Simulation summary

We ran PBEsol on a sheet of InAlSe2 and found that its maximum zone-centre vibrational frequency of the computational cell is 391.3 cm⁻¹.
We ran PBEsol+D3(BJ) on a sheet of rhombohedral Bi2Se3 [R-3m] (3 layers) and found that its ionization potential is 5.5 eV.
When Nb substituting for Sn in ZrSnTe4 [P-3m1] (1 in 4) is calculated with rev-vdW-DF2, the mean density of states in a window of roughly ±0.4 eV centred on EF is 0.488 states/eV per atom.
We ran PBE on a neutral F vacancy in AlF3 [Pm-3m] (32-atom cell) and found that its average outward relaxation of the first-neighbor shell around the defect is -0.021 Å and its maximum change in position of a host atom is 0.033 Å.